First-principles data

low-density non-crystalline InGaZnO4 (mass density 5.53 g/cm³), O atom (bonded to 1 Ga and 2 Zn; to 1 Ga and 3 Zn without the defect; 3.55 Å from the defect) at interstitial H (charge +1; as a hydroxyl; nearest metals In at 2.5 Å, Zn at 2.6 Å, Zn at 2.8 Å, Ga at 2.9 Å and Zn at 3.2 Å) / LAK on r²SCAN geometries (remark: such values missed their lab check; a learned potential made the glass; the sign means little, as η is near 1) / ¹⁷O QCC (C_Q) 2.85 MHz